Simulation summary

RPBE + Boltzmann transport gives TiRuP (P-62m) (remark: the same calculation in r2SCAN missed its lab check; the phonons aren't converged; the lattice has imaginary phonons at 295 K in one or more functionals; the mean free path is too short for Boltzmann transport to be reliable) an electron mean free path at 295 K, as ρλ over the phonon-limited resistivity (along a) of 0.362 nm, an electron mean free path at 295 K, as ρλ over the phonon-limited resistivity (along c) of 0.370 nm, a current-weighted electron mean free path at 295 K (along a) of 0.476 nm and a current-weighted electron mean free path at 295 K (along c) of 0.471 nm.

RPBE + Boltzmann transport gives Nb5B6 (Cmmm, no. 65) (with lattice parameters ordered a < b) (remark: the same calculation in r2SCAN missed its lab check) an electron mean free path at 295 K, as ρλ over the phonon-limited resistivity (along a) of 10.2 nm, an electron mean free path at 295 K, as ρλ over the phonon-limited resistivity (along b) of 9.77 nm, an electron mean free path at 295 K, as ρλ over the phonon-limited resistivity (along c) of 9.70 nm, a current-weighted electron mean free path at 295 K (along a) of 10.9 nm, a current-weighted electron mean free path at 295 K (along b) of 10.5 nm and a current-weighted electron mean free path at 295 K (along c) of 10.6 nm.

r2SCAN + SOC + Boltzmann transport predicts that LiRh3 (Imm2) (remark: the same calculation in r2SCAN missed its lab check) has an electron mean free path at 295 K, as ρλ over the phonon-limited resistivity (along a) of 6.14 nm, an electron mean free path at 295 K, as ρλ over the phonon-limited resistivity (along b) of 5.20 nm, an electron mean free path at 295 K, as ρλ over the phonon-limited resistivity (along c) of 5.64 nm, a current-weighted electron mean free path at 295 K (along a) of 6.84 nm, a current-weighted electron mean free path at 295 K (along b) of 5.82 nm and a current-weighted electron mean free path at 295 K (along c) of 6.25 nm.